DFT results

| crystal | system | functional | remark | result |
|---|---|---|---|---|
| bare Si(001) slab with the (2×1) reconstruction | band of the antisymmetric Ge-H stretch of GeH2 bonded to Ge (one mode per cell) at the reacting site after the step Ge2H6(g) → Ge2H5* + H* (at neighbouring atoms of two dimers in one row (bare Si and bare Si)), slab model with a cell area of 2.4 nm² | r²SCAN+rVV10 | the product may have lower forms | harmonic wavenumber 2170 1/cm; anharmonic frequency (Morse estimate) 2094 1/cm; harmonic vibrational frequency upon H-to-D isotopic substitution 1548 1/cm |
| amorphous SiO2 surface with 4.1 OH groups per nm² | band of the C-C stretch of CH bonded to two C and Hf (mixed with the skeletal bend at Hf bonded to five C, N and two O; the lower in wavenumber of 2 such; one mode per cell) at the reacting site after the step O-H* + O-Hf(C5H5)(NMe2)2* → (O)2Hf(C5H5)(NMe2)* + HNMe2 (earlier: HfCp(NMe2)3 binds at O-H and loses NMe2 as HNMe2), slab model with a cell area of 1.5 nm² | r²SCAN+rVV10 | such values missed their lab check in r2SCAN+rVV10; one small patch, and a learned potential made the glass; the product may have lower forms | harmonic wavenumber 1148 1/cm; harmonic vibrational frequency upon H-to-D isotopic substitution 1089 1/cm |